{"compound": "intermetallic V12Al3Sn", "space_group": "Pmmm, No. 47", "system": "neutral vanadium-site vacancy (v_V) (site 1 of 5), simulation box of 32 atoms", "method": "r²SCAN", "largest shift of a host atom [Å]": 0.156}
{"compound": "intermetallic Ca8PdAu5", "space_group": "I-4, No. 82", "system": "neutral N at an interstitial site (N_i), simulation box of 28 atoms", "method": "r²SCAN", "largest shift of a host atom [Å]": 1.177}